DFT results

## Hf5Ge3B (P63/mcm), (10-10) surface
DFT (PBEsol) results
surface energy: 1.85 J/m²

## Sr6WO6F6 (R-3), (0001) surface
r2SCAN+rVV10 results
surface energy: 0.69 J/m²